Computed values

formula  symmetry  functional  heat of formation [eV/atom]
CaCu5-type Cu5Y  -  r2SCAN meta-GGA  -0.19
Al2V4O9  P-3c1  HSE06 hybrid DFT  -2.87
Cs2Na(CO3)F  C2  r2SCAN meta-GGA  -2.08
K2NiF4-type Ba2RuO4  I4/mmm  r2SCAN meta-GGA  -2.30